Simulation summary

| formula | space group | case | method | remark | result |
|---|---|---|---|---|---|
| [Ni(C4H3O6)(H2O)3]⁻ anion in water | - | octahedral, triplet, ligand bound by 1 alcohol O and 2 carboxyl O, protonated at alcohol O; ligand, in any protonation state: L-tartrate | ωB97M-V/SMD//B3LYP-D4 with 12 explicit outer waters | - | summed IAO partial charge of the outer waters -0.20 e |
| the reaction SiF2CH3* → CH3* + SiF2* on Mo(110) | - | - | r²SCAN+rVV10//rev-vdW-DF2 | the same calculation in rev-vdW-DF2 missed its lab check | activation energy from the adsorbed reactant 0.57 eV |
| α-cristobalite SiO2(101) with 4.9 single silanols per nm² | - | reaction O-HfCl3* + MeOH → O-HfCl2(OMe)* + HCl (co-reactant's ligand exchange; following O-H* + HfCl4 → O-HfCl3* + HCl; the grafted Hf is bonded to one O and one OH of the surface), 1.63 nm² cell | transition-state theory on HSE06-D3(BJ)//r²SCAN+rVV10 | r2SCAN+rVV10 missed its lab check on barriers; the products lie above the transition state | log10(k/s⁻¹) from the adsorbed state at 400 °C 5.5 |
| loss of one H atom from adsorbed CH3C(CH)O to the surface, forming CH2C(CH)O* and H*, on Si-terminated NiSi2(111) | - | - | optB88-vdW//rev-vdW-DF2 | the same calculation in rev-vdW-DF2 missed its lab check | activation energy from the adsorbed reactant 1.13 eV |
| (01-12) twin boundary in corundum Al2O3 | - | - | r2SCAN | - | distance from the center of the largest interstitial hole to the nearest nucleus 1.93 Å |
| rhombohedral YOF | R-3m | interstitial Cu, in the growth that favours it most, with chemical potentials relative to the elements of 0 eV for Cu | r²SCAN with HSE06 band edges | a lower state may be missing; an unsure finite-size correction; not checked against measurements | formation energy E_f of the defect with charge +3 for a Fermi level at the top of the valence band -2.41 eV |
| boron-doped Hf0.5Zr0.5O2 in the polar Pca2_1 phase, B on 6.25% of cation sites with compensating V_O on 1.56% of O sites | - | stress-free, one quasi-random Hf15Zr15B2O63 cell | HSE06 | not checked against measurements | calculated energy band gap (counting any defect levels) 5.4 eV |
| amorphous MoO3 with 4.1 OH/nm² (model of the native oxide on Mo) | - | tricarbonyl(trimethylenemethane)ruthenium adsorbed on a full inhibitor layer of 3-hexyne (bound by hexyne + H* → C6H11*; 2.7 per nm²), 1.46 nm² cell | transition-state theory on r²SCAN+rVV10 | not checked against measurements; one patch of a glass that a learned potential made; with estimated vibrations | log10 of the rate constant for non-dissociative desorption in s⁻¹ at 150 °C 12.5 |
| ZrSiO4 | I41/amd | vacancy of Zr, charge -3, spin 1/2, about Cs symmetry, nucleus: Zr with 8 O at 2.10 to 2.31 Å, 4.22 Å from the atom with the most spin | PBEsol on HSE06 geometries | this charge is never the stable one; the state is in doubt; the isotropic part lacks core polarization | axial hyperfine parameter b of ⁹¹Zr (defined by A∥ = a + 2b) -0.18 MHz |
| gaseous YMe3⁺ | - | doublet, cation of: trimethylyttrium | ωB97X-D3(BJ) | - | Hirshfeld atomic charge of Y 1.08 e; minimum Hirshfeld partial charge on any one CH3 ligand -0.18 e; Hirshfeld charge per methyl ligand (most positive value) 0.29 e; Hirshfeld Nα − Nβ for the Y atom 0.14; min. Hirshfeld spin on one Me ligand 0.00; maximum Hirshfeld spin on an individual methyl ligand 0.85 |
| reaction cyclo[CH(SiH)CHCHCHCH]* → cyclo[CH(Si)CHCHCHCH]* + H* on Si-terminated ZrSi2(021) (axes c < a < b) | - | - | rev-vdW-DF2 | not checked against measurements | reaction energy with each species adsorbed separately -0.48 eV |
| Al adatom on the La-terminated C15 Al2La(331) surface | - | ideal cut, lowest-energy termination | r²SCAN + transition-state theory with r²SCAN vibrations | this method missed its lab check on pure metals' adatoms; a lower path may exist; uses lower magnetic states in which it wasn't relaxed; this ideal face wouldn't be stable in equilibrium | log10[Dd (cm²/s)] across [-110] at T = 300 °C -18.3 |
| wurtzite Al0.67Sc0.33N with Ga on 16.7% of the cation sites | - | stress-free, one quasi-random Al24Sc16Ga8N48 cell | PBEsol | the same calculation in r2SCAN+rVV10 missed its lab check | optical dielectric constant normal to the c-axis 5.60; ε∞ parallel to c 5.90 |
| CH3NCH* → CH2NCH* + H* on the N-terminated ε-TaN(10-11) surface | - | - | optB88-vdW//rev-vdW-DF2 | not checked against measurements | reaction energy with each species adsorbed separately -0.49 eV |
| the gas-phase dissociation GaMe3⁻ → GaMe2⁻ + CH3 | - | - | ωB97M-V//ωB97X-D3(BJ) | not checked against measurements; the ion is at best metastable | dissociation energy at 0 K 2.05 eV |
| clean Ir(111) | - | Si atom (in C2H6Si; bonded to 2 C, and to 2 Ir of the surface) of the adsorbed product of the step SiMe3* → SiMe2* + Me* (earlier: SiMe3(NMe2) dissociates at its bond to NMe2), coverage 0.98 per nm² | r²SCAN on r²SCAN+rVV10 geometries | the product may have lower forms | ground-state q_Bader(Si) 2.23 e; Q_Bader of Si (final state, incl. core-hole charge) 0.98 e; change in adsorbate Bader electron population from the ground state to the core-hole state (overestimates electron transfer) 1.64 |
| first transition state for Si-Ge bond cleavage by F⁻ in the SiGe cluster model SiH(OH)2-GeH3 in water | - | 3 further explicit waters, etchant at 1 mol/L, associative path; at this point: Si-F forms | B3LYP-D4/C-PCM | - | internuclear distance of the scissile Si–Ge bond to the leaving group 2.381 Å; abs(ν_imag) 75 cm⁻¹; bond-forming Si–F distance 2.344 Å; bond angle between the attacking and departing groups 76 ° |
| additional ruthenium atom in the amorphous TaB2 matrix | - | relaxed from the largest voids, mean over sites | PBEsol on r²SCAN geometries | not checked against measurements; a learned potential made the glass | solution energy with respect to elemental bulk Ru -0.03 eV |
| interstitial O in amorphous InGaZnO4 of low density (5.24 g/cm³) | - | at a site where it rests at charge 0 as a peroxide ion, with O bonded to Ga at 1.94 Å, Ga at 1.97 Å, and O bonded to Zn at 1.97 Å, In at 2.34 Å | HSE06 | a learned potential made the glass; not checked against measurements, and a related check on crystals missed; one site in one model; includes a lasting rearrangement of the glass | (0/2−) defect level above the top of the valence band 1.77 eV |
| single Re atom on freestanding pristine monolayer 1H-MoTe2 | - | - | HSE06+rVV10 on r²SCAN+rVV10 geometries | not checked against measurements; a trap on the path costs more to leave | cross-layer diffusion barrier starting at the landing site 0.04 eV |
| silicon (100) surface in the 2×1 reconstruction with one hydrogen atom at each end of every dimer | - | etch step H(g) → H (on the site's neighbour Si), with none of the surface's bonds parted (the first reaction of H• near the Si-Si back bond of (*O)(*Si)(*SiH)SiH; O inserted in one of its back bonds), 1.18 nm² cell | HSE06-D3(BJ)//r²SCAN+rVV10 with a CCSD(T) cluster correction | not checked against measurements | reaction energy from separated reactants to product -0.67 eV |
| CeMg2Si2-type BaPd2As2 | - | r2SCAN structure | r²SCAN with spin–orbit coupling + Boltzmann transport with a constant mean free path | not checked against measurements | transverse ordinary magnetoresistance Δρ/ρ0 (three-axis mean, B × mean free path = 100 T·nm) 0.68 %; transverse ordinary magnetoresistance Δρ/ρ0 (three-axis mean, B × mean free path = 1000 T·nm) 17 %; longitudinal orbital MR ratio [ρ(B) − ρ(0)]/ρ(0) at Bℓ = 100 T nm, three-axis mean 0.15 %; longitudinal orbital MR ratio [ρ(B) − ρ(0)]/ρ(0) at Bℓ = 1000 T nm, three-axis mean 3.0 % |
| isolated Ag⁰–Pb⁰ atom pair | - | lowest electronic state found, classical scattering by the repulsive part of the potential, Ag striking Pb at rest, by laboratory energy | scalar-relativistic r²SCAN | not checked against measurements | nuclear stopping power per unit atomic number density at 152 eV 397 eV Å²; nuclear stopping power per unit atomic number density at 456 eV 788 eV Å²; nuclear stopping power per unit atomic number density at 1521 eV 1510 eV Å²; nuclear stopping power per unit atomic number density at 4562 eV 2550 eV Å² |
| amorphous multicomponent oxide with In, Ga and Zn cations in a mole ratio of 1:1:2 | - | O atom (bonded to 2 In and 2 Zn; 3.68 Å from the defect) at an O vacancy holding two H (charge +2; as one H on metal and a hydroxyl; the missing O was bonded to 3 In and 1 Zn; nearest metals Zn at 1.9 Å, In at 2.0 Å, In at 2.3 Å, In at 2.9 Å and Zn at 3.7 Å) | r2SCAN | such values missed their lab check; a learned potential made the glass | ¹⁷O quadrupole coupling C_Q (eQV_zz/h) -2.41 MHz; quadrupolar asymmetry parameter ηQ 0.18 |